| compound | symmetry | system | theory | fraction of the mode's kinetic energy localized on the defect's C atom | fraction of the mode's kinetic energy localized on the defect's B atom | polar angle θ of the displacement relative to c (defect C) [°] |
|---|---|---|---|---|---|---|
| 4H-silicon carbide | P6₃mc, #186 | substitutional boron impurity at the silicon site paired with a carbon interstitial, 4H polytype, charge 0, Cs symmetry, local vibrational mode: the highest of 5, shared by the defect's B and C | r²SCAN | 0.52 | 0.47 | 53 |